DFT results

| Crystal | Symmetry | Theory | Theoretical band gap with SOC [eV] |
|---|---|---|---|
| CaInN | P4/nmm, no. 129 | HSE06 | 0.00 |
| Cs4SrSn3Br12 | Im-3m, no. 229 | HSE06 | 1.72 |
| Ir2NiGa | P4/mmm, no. 123 | r²SCAN | 0.00 |
| ordered LaSb0.25P0.75 | Pmmm, no. 47 | r2SCAN+rVV10 | 0.00 |
| U3NbSb5 | P63/mcm, no. 193 | r2SCAN+rVV10 | 0.00 |
| ScPt2Cu | Pmmm, no. 47 | r²SCAN | 0.00 |
| Cs2Tl2Te2Se | C2/m | HSE06 | 0.00 |
| Hf2RhZn | P4/mmm, no. 123 | r²SCAN | 0.00 |
| Ti2RhIr5 | Pbam, no. 55 | r²SCAN | 0.00 |
| LaY4Te6 | Cmcm, no. 63 | HSE06 | 0.00 |
| Ni2RhPt3 | Cmmm, no. 65 | r²SCAN | 0.00 |
| Cu10ZnFe4Sn5S20 | I-42m, no. 121 | HSE06 | 1.44 |
| CuMnAm2O6 | P21/c, no. 14 | r2SCAN+U | 0.00 |
| Co2Pt | Cmcm, no. 63 | r²SCAN | 0.00 |
| HfCo4Au | F-43m, no. 216 | r²SCAN | 0.00 |
| Mg2Pt3Si | R-3m, no. 166 | HSE06 | 0.00 |